formula; space group; case; method; minimum optical phonon frequency ω_min at the Γ point (imaginary modes negative) [1/cm]
ScPtPdIn; F-43m; (111) biaxial strain, ε_∥ = -3.6%, ε_⊥ = 0; MACE-MPA-0 (machine-learned potential); 90.61
V3B4; Immm; +2% axial strain in the [100] direction; PET-OMat-S (machine-learned potential); 237.0
AlBP2; P3m1; using the GaBP2 cell parameters; GGA-PBEsol; 67.41
YPdAu4; F-43m; -; HSE06 hybrid DFT; 32.21